First-principles data

## SnMoO3 [P2_1/c, no. 14]
r2SCAN+rVV10 results
formation energy: -1.9 eV/atom

## Fe4AlGeO8 [P2_1, no. 4]
HSE06 results
theoretical least direct gap: 1.27 eV

## Sr2BiFeO6 [C2/m, no. 12]
r2SCAN+U results
shear modulus: 59 GPa
Young's modulus: 155 GPa

## NdRu2O5 [P2/c, no. 13]
r²SCAN results
volume: 14 Å³/atom

## CaMnHf2Se6 [C2/m, no. 12]
r²SCAN results
theoretical band gap: 1.0 eV

## CuFeRu2O6 [C2/m]
r2SCAN+U results
volume: 11 Å³/atom

## Re2BeSi3 [Amm2, no. 38]
r²SCAN results
theoretical band gap: 0.0 eV

## chalcopyrite CuAlS2
r2SCAN+rVV10 results
net magnetic moment: 0.0 μB/atom

## V9InSn2 [Cmcm, no. 63]
PBEsol results
formation energy: 0.0 eV/atom

## Na4CdO3 [Imm2, no. 44]
r2SCAN+rVV10 results
bulk modulus: 60 GPa

## Sc3AlCrN5 [P3m1, no. 156]
r²SCAN results
formation energy: -1.7 eV/atom

## Nb3InBi [P4/nmm]
r2SCAN+rVV10 results
volume: 21 Å³/atom